DFT results

* HfO₂ (polar orthorhombic Pca2₁) doped with Y on 12.5% of the cation sublattice and charge-balanced by vacancies on 3.12% of O sites, (001) film, -2% epitaxial strain, one Hf₂₈Y₄O₆₂ SQS supercell: r2SCAN+rVV10 volume/cation 32.97 Å³, average polar anion displacement relative to the fluorite structure 0.244 Å, average in-plane stress (positive = tensile, negative = compressive) -9.4 GPa